Compound & Space group & Case & Functional & Result \\
\hline
trigonal CdSiCTe & P3m1 & Al atom occupying a Si lattice site, 1 out of 9 & GGA-PBEsol & unit-cell edge length a 3.853 angstrom; lattice constant c 6.796 angstrom; mean distance between the dopant and the closest atom 1.898 angstrom; lattice volume change on a per-atom basis 0.214 % \\
ZrS (zirconium monosulfide) & - & (110)-oriented slab, approximately 8 Å thick & GGA-PBE & unit-cell edge length a 5.101 angstrom; lattice constant b 5.542 angstrom; average nearest-neighbor distance 2.526 angstrom; thickness between the outermost atoms 5.554 angstrom \\